compound & space group & system & theory & result \\
\hline
cubic PdPt3Sn8 & Pm-3m & - & AM05 & reflectance at 589 nm 60.24 %; k (589 nm) 3.751; k (193 nm) 2.214 \\
Cu4In3Sn3 & P3m1 & - & OFR2 & reflectance at 589 nm 80.41 %; 589 nm refractive index 1.990; k (589 nm) 5.629; 193 nm refractive index 0.603; k (193 nm) 1.947 \\
NbW2Al5 & P4/mmm & - & r2SCAN meta-GGA & reflectance at 589 nm 54.68 %; 589 nm refractive index 4.321; k (589 nm) 3.135; 193 nm refractive index 2.185; k (193 nm) 2.422 \\
Ti2PSb & P63/mmc & -1% uniaxial strain along [11-20] & DFT (PBEsol) & reflectance at 589 nm 42.12 %; 589 nm refractive index 3.072; k (589 nm) 2.156; 193 nm refractive index 1.675; k (193 nm) 2.418 \\
orthorhombic Pb3SnSe3Te & Amm2 & -2% (001) biaxial strain & DFT (PBEsol) & reflectance at 589 nm 64.92 %; 589 nm refractive index 5.500; k (589 nm) 4.523; 193 nm refractive index 1.317; k (193 nm) 1.473 \\
hexagonal AgIn & P6/mmm & - & r2SCAN meta-GGA & reflectance at 589 nm 78.25 %; 589 nm refractive index 1.738; k (589 nm) 4.947; 193 nm refractive index 0.706; k (193 nm) 1.398 \\
hexagonal CaMgGe & P-62m & uniaxial strain ε = +1.6% along [0001] & DFT (PBEsol) & reflectance at 589 nm 60.46 %; 589 nm refractive index 4.227; k (589 nm) 3.930; 193 nm refractive index 0.776; k (193 nm) 1.795 \\
Hf2VIn & P4/mmm & - & DFT-LDA & reflectance at 589 nm 54.23 %; 589 nm refractive index 4.452; k (589 nm) 3.030; 193 nm refractive index 1.155; k (193 nm) 2.040 \\